First-principles data

When ScMgNiGa (space group No. 216) is calculated with r²SCAN, the interband ε2 (3 eV) is 13 and the interband ε2 (5 eV) is 6.9.